Simulation summary

GLLB-SC gives Al3 As1 Ga1 P3 in Cm (remark: doubtful) a conduction-band effective mass of 0.35 m0.
GFN1-xTB (tight binding) gives Mo3 S2 Se6 W1 in Cm ((100)-plane biaxial strain: -3%) (remark: doubtful: it relaxed to a cell whose proportions differ from the given one's by over 8%) a conduction-band effective mass of 0.73 m0.
DFT (PBE) gives Cd1 S2 Zn1 in P4̄m2 a conduction-band effective mass of 0.14 m0.
DFT (r2SCAN) predicts that Cd1 Te3 Zn2 in C222₁ ((100) in-plane biaxial strain of +2.25%, no out-of-plane cell relaxation) has a conduction-band effective mass of 0.10 m0.
DFT-LDA gives GeSSe in C2 (C2 order) a conduction-band effective mass of 0.59 m0.
DFT (r2SCAN) gives O8 Si3 Zr1 in Immm a conduction-band effective mass of 0.96 m0.
In the lab, unstrained TiO2 (anatase, I41/amd) shows an electron mass of 1 m_e (single crystal). GFN1-xTB (tight binding) predicts that TiO2-II in Pbcn (-1% biaxial strain in the (100) plane) (remark: doubtful) has a conduction-band effective mass of 3.96 m0.
DFT (PBE) gives N8 Si1 Zr5 in R3̄m a conduction-band effective mass of 0.33 m0.
DFT (PBEsol) predicts that Mg5 O6 Zn1 in C2/m ((001)-plane biaxial strain: +2.4%) has a conduction-band effective mass of 0.32 m0.
DFT (PBE) predicts that Ba1 O8 P2 Sr2 in R3̄m ((0001)-plane biaxial strain: +3%) has a conduction-band effective mass of 0.42 m0.
DFT (r2SCAN) predicts that Ge1 O8 Si1 Zn4 in I4̄ has a conduction-band effective mass of 0.32 m0.
DFT-LDA predicts that cubic silver tantalate ((001)-plane biaxial strain: -1%) has a conduction-band effective mass of 0.33 m0.
DFT (PBEsol) gives Zn2GaAl3O8 in R-3m a conduction-band effective mass of 0.32 m0.
DFT (PBEsol) gives Al2 In5 N7 in C2 ((001)-plane biaxial strain: -1.6%) a conduction-band effective mass of 0.09 m0.
DFT (PBE) gives Al3 Bi1 O6 in Cm (remark: doubtful) a conduction-band effective mass of 1.08 m0.
LAK gives Hf2 O8 Si1 Sn1 in I4̄m2 ((001)-plane biaxial strain: +1.5%) a conduction-band effective mass of 0.57 m0.
In the lab, CuCl (phase not stated) shows an electron mass of 0.43 m_e (derived from exciton-electron collision model and exciton reduced mass 0.39, H-band luminescence shift). GFN1-xTB (tight binding) gives wurtzite CuCl in P63mc a conduction-band effective mass of 0.40 m0.
BLYP gives Ba2 Bi2 O5 in P2₁/c ((001)-plane biaxial strain: -1.2%) a conduction-band effective mass of 0.61 m0.
PBEsol+U gives a 2D sheet of Mo1 O6 W1 (uniaxially strained by +0.5% along a shortest lattice vector) a conduction-band effective mass of 0.35 m0.
GLLB-SC predicts that a 2D sheet of S1 Sb1 Sc1 Se1 Te1 has a conduction-band effective mass of 0.42 m0.
DFT (PBEsol) gives magnesium metasilicate ilmenite ((0001)-plane biaxial strain: -2%) a conduction-band effective mass of 0.39 m0.
rev-vdW-DF2 predicts that TaOCl3 in P42/mnm (at 1.5 GPa) has a conduction-band effective mass of 1.04 m0.
PBE+D3(BJ) gives Mg5 O7 Sn2 in C2/m (in the Mg₅Zn₂O₇ lattice) a conduction-band effective mass of 0.46 m0.
PBE+D3(BJ) gives In3GaSe4 in P3m1 (-1% uniaxial strain along [11-20]) a conduction-band effective mass of 0.08 m0.